Simulation summary

compound	symmetry	theory	result
rhombohedral Co2Ag3	R-3m, #166	PET-OMat-S (machine-learned potential)	C44 27.60 GPa; ν (Hill average) 0.357; speed of sound (longitudinal, polycrystalline) 4.086 km s⁻¹; polycrystalline transverse sound velocity 1.929 km s⁻¹; Debye temperature Θ_D from the average sound velocity 261.1 K
hexagonal TiNbGaC	P6_3mc, #186	PET-MAD-S 1.6 (machine-learned potential)	C44 129.2 GPa; ν (Hill average) 0.216; speed of sound (longitudinal, polycrystalline) 6.798 km s⁻¹; polycrystalline transverse sound velocity 4.092 km s⁻¹; Debye temperature Θ_D from the average sound velocity 559.5 K
rhombohedral Sc2BaSnO6	R3, #146	MACE-MPA-0 (machine-learned potential)	C44 45.55 GPa; ν (Hill average) 0.299; speed of sound (longitudinal, polycrystalline) 6.187 km s⁻¹; polycrystalline transverse sound velocity 3.313 km s⁻¹; Debye temperature Θ_D from the average sound velocity 457.9 K
trigonal HfTiGe2C4	P3m1, #156	PET-MAD-S 1.6+D3(BJ) (machine-learned potential)	C44 28.77 GPa; ν (Hill average) 0.318
LiZnAs	P4/nmm	PET-MAD-S 1.6 (machine-learned potential)	C44 29.13 GPa; ν (Hill average) 0.280; speed of sound (longitudinal, polycrystalline) 4.134 km s⁻¹; polycrystalline transverse sound velocity 2.286 km s⁻¹; Debye temperature Θ_D from the average sound velocity 293.9 K
tetragonal Mn2CuGe	P4/mmm, #123	MACE-MPA-0 (machine-learned potential)	C44 97.63 GPa; ν (Hill average) 0.286; speed of sound (longitudinal, polycrystalline) 5.196 km s⁻¹; polycrystalline transverse sound velocity 2.846 km s⁻¹; Debye temperature Θ_D from the average sound velocity 402.3 K
stannite Ag2ZnSnTe4	-	PET-MAD-S 1.6 (machine-learned potential)	C44 21.63 GPa; ν (Hill average) 0.341; speed of sound (longitudinal, polycrystalline) 3.289 km s⁻¹; polycrystalline transverse sound velocity 1.614 km s⁻¹; Debye temperature Θ_D from the average sound velocity 169.4 K
hexagonal VPdS2	P-6m2, #187	PET-OMat-S (machine-learned potential)	C44 27.37 GPa; ν (Hill average) 0.311; speed of sound (longitudinal, polycrystalline) 5.421 km s⁻¹; polycrystalline transverse sound velocity 2.837 km s⁻¹; Debye temperature Θ_D from the average sound velocity 374.4 K